Simulation summary

At the r2SCAN meta-GGA level, WAl2 (Cmcm, no. 63) shows a longest W–X distance (X = first-shell neighbor) of 3.123 Å.